First-principles data

Crystal	Case	Functional	Remark	Segregation energy relative to the most stable site in bulk Cu (negative = favourable) [eV]
O diffusion along the coincidence interface of Cu(111) with Si-terminated 3C-SiC(111)	matched at 13:9 surface cells, rotated by 13.9°, SiC strained by -1.4% and -1.4%	r²SCAN	this method missed its lab check; an idealized interface	-2.67